Calculated properties

Compound; Case; Method; Remark; Result
bare W(110); ordered monolayer of the alkyne C12H5F17 (R-C≡CH → RCC* + ½ H2, R = 1H,1H,2H,2H-perfluorodecyl), 2.36 molecules per nm², 1 per cell; BEEF-vdW on rev-vdW-DF2 geometries; "this kind of calculation missed its lab check; such changes were mostly too negative"; work function change upon coating 0.02 eV
amorphous InGaZnO4 with 6.9 OH per nm²; reaction O-H* + SiH3(NiPr2) → O-SiH3* + HNiPr2 (first ligand exchange), 1.16 nm² cell; RPBE//r2SCAN+rVV10; "not checked against measurements; one patch of a glass that a learned potential made; the by-product is still bonded"; "reaction energy from separated reactants to adsorbed products, before desorption 0.34 eV; E_des (product) -0.96 eV"
gas-phase reaction Ga(NEtMe)3 → GaH(NEtMe)2 + MeN=CHMe; -; transition-state theory on CCSD(T)//PBE0-D3(BJ); not checked against measurements; "log10 k∞ (s⁻¹) at 200 °C -5.8; log10 k∞ (s⁻¹) at 300 °C -2.5; log10 k∞ (s⁻¹) at 400 °C -0.2"
O vacancy near the interface of SiO2 on Si0.75Ge0.25(001) at the in-plane lattice constant of Si; 0.9 Å into the Si0.75Ge0.25 from interface 1, total charge 0, reaction: Si-Si + H2 → Si-H + H-Si; r2SCAN + harmonic transition-state theory; "one path at one site in one model; only H's modes are counted; no tunnelling; not checked against measurements"; "H/D KIE for the reverse step at 125 °C 2.1; H/D KIE for the reverse step at 400 °C 1.7"
first transition state in the aqueous cleavage of the Si-O bond of Si(CH3)3-OSiH3 (a cluster model of a low-k organosilicate) by F⁻; "3 further explicit waters, etchant at 1 mol/L, associative path; at this point: Si-F forms"; B3LYP-D4/C-PCM; -; "length of the Si–O bond to the leaving group 1.771 angstrom; magnitude of the imaginary vibrational frequency 114 cm^-1; Si···F distance for the bond being formed 2.283 angstrom; attack angle relative to the bond to the leaving group 173 deg"
two-atom system of uncharged Be and In in free space; collision: head-on, energy: CM frame, electronic state: lowest found; scalar-relativistic PBE0; not checked against measurements; "r_min(E = 1 eV) 1.893 angstrom; r_min(E = 3 eV) 1.679 angstrom; r_min(E = 10 eV) 1.371 angstrom; r_min(E = 30 eV) 1.077 angstrom; r_min(E = 100 eV) 0.797 angstrom; r_min(E = 300 eV) 0.576 angstrom"
amorphous HfO2 sandwiched between TiN(001) electrodes; "Ti atom (bonded to 1 O at 2.05 Å and 5 N at 2.08 to 2.12 Å; bonded to the added O; 2.1 Å into the electrode from the electrode's outer plane) at O on N's site (in the electrode's outer plane) in a stack"; DFT (r2SCAN); "one small model of the interface; the stack has a lower, rebuilt form"; Bader atomic charge Q_B(Ti) in the electronic ground state 1.86 e
RhH(acac)(OH) formation from Rh(acac) and H2O via gas-phase oxidative addition; acac: acetylacetonate; PBE0-D3(BJ)//ωB97X-D3(BJ); "the same calculation in ωB97M-V missed its lab check on activation energies; a ground state's spin is unsure"; activation enthalpy at 298 K relative to the separated reactants on the triplet surface 59.7 kJ mol⁻¹
gallium nitride; substitutional Na on the Ga site (NaGa), total magnetic moment 1 μB for q = -1 and 0 μB for q = -2; hybrid DFT (HSE06); such values missed their lab check; "structural relaxation energy of the q = -1 state from the atomic positions of the q = -2 state 0.50 eV; electron–phonon coupling strength (Huang–Rhys factor) in charge state -1, from the geometry of charge state -2 12; accepting-mode phonon energy ħΩ for charge state -1, along the -1/-2 configuration coordinate 35 meV; structural relaxation energy of the q = -2 state from the atomic positions of the q = -1 state 0.62 eV; electron–phonon coupling strength (Huang–Rhys factor) in charge state -2, from the geometry of charge state -1 14; accepting-mode phonon energy ħΩ for charge state -2, along the -1/-2 configuration coordinate 40 meV"
dissociation of B(CF3)⁺ into B and CF3⁺ in the gas phase; -; ωB97M-V//ωB97X-D3(BJ); not checked against measurements; fragmentation energy at 0 K 2.20 eV
gaseous CrS⁻; sextet, anion of: chromium monosulfide; ωB97X-D3(BJ); -; "charge on the Cr atom from Hirshfeld population analysis (HPA) -0.20 e; charge on the S atom from Hirshfeld population analysis (HPA) -0.81 e; Cr Hirshfeld spin population 5.05; S Hirshfeld spin population -0.05"
In-Ga-Zn oxide (amorphous, 1:3:6 metal atomic ratio); "Zn atom (with a share of the trapped electrons; neighbours O at 1.97, 2.04 and 2.07 Å; nearest metal Zn at 2.50 Å; 3.55 Å from the defect) at interstitial H (charge -1; as a hydroxyl; nearest metals Ga at 2.3 Å, Zn at 2.4 Å, Zn at 2.5 Å, Zn at 2.6 Å and Zn at 2.6 Å)"; DFT (r2SCAN); "a learned potential made the glass; metals trap two of the electrons, and in HSE06 such forms are almost never as stable as charge +1; includes a lasting rearrangement of the glass"; increase in s-electron count within the atomic sphere relative to the same atom without the defect 0.06
In-Ga-Zn oxide (amorphous, 3:1:1 metal atomic ratio); "O atom (bonded to 1 In, 1 Ga and 1 Zn; 2.51 Å from the defect) at interstitial H (charge -1; as H on metal; nearest metals In at 1.8 Å, Ga at 1.9 Å, In at 2.8 Å, In at 3.0 Å and In at 3.2 Å)"; HSE06 on r2SCAN geometries; "such values missed their lab check; a learned potential made the glass; usually not the lowest form at this charge"; oxygen-17 quadrupolar coupling C_Q 4.75 MHz
gas-phase dissociative ionization e⁻ + Pt(CO)2(NCMe) → Pt(CO)(NCMe) + CO⁺ + 2 e⁻; NCMe: acetonitrile; ωB97M-V//ωB97X-D3(BJ); not checked against measurements; thermodynamic threshold energy at 0 K 14.83 eV
α-PbO2-type TiO2 with 2 Sc for Ti and 1 O vacancy in 16 formula units; lowest arrangement found, stress-free; DFT (LDA); "the same calculation in r2SCAN+rVV10 missed its lab check; the rutile cell can't hold a distortion that may lower it; these methods wrongly put other TiO2 phases below rutile; the α-PbO2-type cell's phonons weren't tested"; E_rel (rutile reference) 0.7 meV per formula unit
(2×2)-O_hcp/Ru(0001) at θ_O = 0.25; "C atom (in C14H17Ru; bonded to H, 2 C and Ru; one of 7 alike) of the adsorbed product of the step Ru(EtCp)2 → C14H17Ru* + H* (Ru(EtCp)2 dissociates at a C-H bond of an ethyl's CH3), adsorption density 0.99 nm⁻²"; RPBE ΔSCF on r2SCAN+rVV10 geometries; "not checked against measurements; the product may have lower forms"; C 1s chemical shift ΔE_b against C with H, 2 C and Ru neighbours (the heavy ones at 1.43, 1.43 and 2.18 Å) in Ru(EtCp)2 vapour, corrected by adding the work function of the adsorbate-free substrate -0.30 eV